Within B3LYP-D4/C-PCM, Ga-O bond breaking by HF(aq) plus H₃O⁺(aq) in Ga₂O₃ modeled as a Ga(OH)₂(H₂O)-OGa(OH)₂(H₂O) cluster (extra explicit H2O: 3, etchant: 1 mol/L, preassociated, pathway: metal binds incoming ligand first) (remark: this method missed its lab check; the metal has fewer neighbors than in many solids, so may react far more easily than its film; the metal may hold too few waters; ωB97M-V's barriers on metals are below measured ones; forms with a further bridge, which can be much lower, were left out) is found to have a Gibbs energy rise at 25 °C (between the two points that set ωB97M-V's barrier) of 43.7 kJ/mol. the breaking of the gallium–oxygen bond by H₃PO₄ in water in the Ga(OH)₂(H₂O)–OIn(OH)₂(H₂O) cluster model of indium, gallium, zinc or tin oxide (for example IGZO or ITO) (pathway with the entering group first bound to the metal, at 1 M etchant with 3 more explicit waters) was studied in B3LYP-D4/C-PCM (remark: this method missed its lab check; the metal has fewer neighbors than in many solids, so may react far more easily than its film; the metal may hold too few waters; ωB97M-V's barriers on metals are below measured ones; forms with a further bridge, which can be much lower, were left out), where its Gibbs energy rise at 25 °C (between the two points that set ωB97M-V's barrier) equals 54.8 kJ/mol. Within B3LYP-D4/C-PCM, Si–Si bond scission in Si(SiH₃)(OH)₂-SiH₃ (Si cluster model) by aqueous HF in the presence of HCl (3 additional explicit water molecules, 1 M preassociated etchant, associative pathway) (remark: this method missed its lab check) is found to have a Gibbs energy rise at 25 °C (between the two points that set ωB97M-V's barrier) of 98.9 kJ/mol. the aqueous cleavage of the Si-O bond of Si(CH(CH3)2)(OH)2-OSiH3 (a cluster model of a low-k film or a silane's monolayer) by HF with H3O⁺ (3 additional explicit water molecules, 1 M preassociated etchant, associative pathway) was studied in B3LYP-D4/C-PCM (remark: this method missed its lab check), where its Gibbs energy rise at 25 °C (between the two points that set ωB97M-V's barrier) equals 73.8 kJ/mol.